Calculated properties

When aqueous [Ce(C6H6O7)(H2O)6]⁺ (capped square antiprismatic, doublet, ligand bound by 1 alcohol OH and 2 carboxyl O, protonated at carboxyl O and coordinated alcohol O; ligand, in any protonation state: citrate) is calculated with ωB97M-V/SMD//B3LYP-D4 with no outer waters, the WBI_min(Ce–O_carboxyl) is 0.43, the max WBI(Ce–O_carboxyl) is 0.46, the Wiberg bond order between Ce and the ligand's alcohol OH is 0.26, the lowest Ce–OH2 Wiberg bond index is 0.25 and the maximum Ce–OH₂ Wiberg bond index is 0.28.